Task: estimate the HSE06 hybrid DFT result for O on As's site next to a vacancy of Ga in zinc-blende GaAs (F-43m) (charge -1, spin 1/2, about Cs symmetry, nucleus: As with 4 Ga at 2.45 to 2.47 Å, 4.16 Å from the atom with the most spin, mean of 2 alike, the higher in isotropic coupling's size of 2 such) (remark: the isotropic part lacks core polarization; in a test radical the isotropic part was over 25% off the all-electron value).
Answer: isotropic hyperfine coupling to arsenic-75 9.60 MHz and ⁷⁵As anisotropic hyperfine constant b (A∥ = a + 2b) 9.93 MHz

Q: What does rev-vdW-DF2 give for a substitutional Si impurity at a lattice site 2.2 Å beneath the (111) surface of Ir (remark: this method missed its lab check on pure metals)?
A: The Si-for-Ir substitution energy vs. solid silicon and iridium is -0.62 eV and the segregation energy relative to the equivalent site 4.4 Å below the surface (negative if this site is favored) is -0.44 eV.

Q: What does r2SCAN+rVV10//rev-vdW-DF2 give for the reaction Mo((CH3)3CN)* → Mo* + (CH3)3CN* on Si-terminated Mo3Si(110) (remark: the same calculation in rev-vdW-DF2 missed its lab check)?
A: The forward barrier E_a,fwd, referenced to the adsorbed reactant is 1.28 eV.

Q: What does a collision-limit estimate on r2SCAN-D4//PBE0-D3(BJ) give for the gas-phase reaction Zn(SH)2 → Zn(SH) + SH (remark: not checked against measurements)?
A: The upper-bound log10 k(p→∞) at 200 °C, with k in s⁻¹ is -20.5, the upper-bound log10 k(p→∞) at 300 °C, with k in s⁻¹ is -13.9 and the upper-bound log10 k(p→∞) at 400 °C, with k in s⁻¹ is -9.2.

Task: estimate the optB88-vdW//rev-vdW-DF2 result for the reaction CHNH* → CH* + NH* on Mo/N-terminated β-Mo2N(001) (remark: the same calculation in rev-vdW-DF2 missed its lab check).
Answer: forward barrier E_a,fwd, referenced to the adsorbed reactant 1.71 eV

Task: estimate the r2SCAN meta-GGA result for the Ge_Ga–O_N complex in wurtzite GaN (charge 0) (remark: such values missed their lab check, which had only other elements).
Answer: initial-state E_B(defective) − E_B(pristine) for Ga 2p, averaged over 2 atoms 2.2 Å from the defect center 0.12 eV, Ga 2p E_B(defective) − E_B(pristine) in the initial-state picture for an atom 2.3 Å from the defect centre 0.07 eV, Ga 2p E_B(defective) − E_B(pristine) in the initial-state picture for an atom 3.1 Å from the defect centre 0.11 eV and initial-state E_B(defective) − E_B(pristine) for Ga 2p, averaged over 3 atoms 4.2 Å from the defect center -0.04 eV

Q: What does HSE06 on r2SCAN geometries give for a Zn atom (bonded to 4 O; 3.53 Å from the defect) at an O vacancy holding one H (charge +1; as H on metal; the missing O was bonded to 1 In, 1 Ga and 1 Zn; nearest metals Ga at 1.8 Å, In at 2.3 Å, Zn at 2.6 Å, Ga at 3.3 Å and Zn at 3.5 Å) in amorphous InGaZnO_x (In/Ga/Zn molar ratio 2/1/1) (remark: such values missed their lab check; a learned potential made the glass)?
A: The electric quadrupole interaction constant C_Q(⁶⁷Zn) is -40.5 MHz.

Q: What does DFT (PBEsol) give for wurtzite AlN with Y on 8.33% of the cation sites ((0001) film at -1% biaxial strain, one quasi-random Al44Y4N48 cell, single domain) (remark: the same calculation in r2SCAN+rVV10 missed its lab check)?
A: The effective piezoelectric coefficient d33,f of a clamped film along the film normal is 4.92 pm/V.